Ga₅N₃P₂ in R3m, no. 160, Zn_Ga defect (site 3 of 5), on 1 of 15 sublattice sites
functional: GGA-PBEsol
density of states N(E) averaged over approximately EF ± 0.4 eV: 0.081 states/eV per atom

GeIn₂P₄Sn in Fmm2, no. 42, In_Sn⁰ defect, 32 atoms per supercell, pure elements as reference
functional: LDA
remark: doubtful: it includes the strain energy of another functional's geometry
formation energy: -0.3 eV

CsNbTe₄Tl₂ in I4̄2m, no. 121
functional: LDA
calculated smallest direct gap: 1.661 eV

CaTi2O4-type Al₂MgO₄
functional: DD-PBE0
calculated widest gap in the density of states around EF: 8.655 eV
calculated E_gap (HOMO-LUMO): 8.655 eV

Mn3C2 in R-3c, (0001) surface, 4.4 Å film
functional: r²SCAN
work function φ: 4.8 eV

MoSe₃TeTi in P3m1, no. 156, As_Se defect (site 2 of 3), on 1 of 12 sublattice sites
functional: MACE-MPA-0 (machine-learned potential)
remark: doubtful: it includes the strain energy of another functional's geometry
ΔE_sub: 1.3 eV

Fe₄NiPd₂Pt₂(100) slab in C2/m, no. 12, 21.5-Å-thick slab
functional: HSE
magnetic moment per atom: 1.7 μB/atom

TiSn4Se10 in P-3m1
functional: optPBE-vdW
Hill shear modulus: 15.94 GPa
E_Hill: 39.93 GPa
C11: 93.98 GPa
C12: 23.90 GPa
C13: 10.59 GPa

Ti5CuAl4 in P4/mmm, neutral Cu vacancy, 40-atom cell
functional: r2SCAN+rVV10
density of states N(E) averaged over approximately EF ± 0.4 eV: 0.848 states/eV per atom

CdHgSe₄Zn₂ in Pm, no. 6, Ag_Hg defect, on 1 of 4 sublattice sites
functional: r²SCAN
calculated widest gap in the density of states around EF: 0.746 eV
calculated E_gap (HOMO-LUMO): 0.000 eV

LaRbS₂ in R3̄m, no. 166, V_La⁰ defect, calculated in a cell of 28 atoms
functional: r²SCAN
total spin magnetic moment of the cell: 3 μ_B
largest local magnetic moment (spin contribution): 0.276 μ_B

La3Y2 in R-3m, (0001) surface, 14.6 Å film
functional: GGA-PBEsol
work function φ: 3.2 eV

Cu₂O(311) slab in Pn3̄m, no. 224, 6.4-Å-thick slab
functional: vdW-DF
IP: 4.8 eV
expt.: Cu2O (Pn-3m): ionisation energy 5.4 eV

PtSi, thin film exposing the (101) face, ~8 Å thick, outermost Pt replaced by Co
functional: GGA-PBEsol
work function φ: 4.3 eV

YSeO3F in P21/c, (001) surface, 7.0 Å film
functional: GGA-PBEsol
electron affinity: 2.1 eV

Se₃TeW₂, nanosheet
functional: HSE
remark: doubtful
IP: 5.4 eV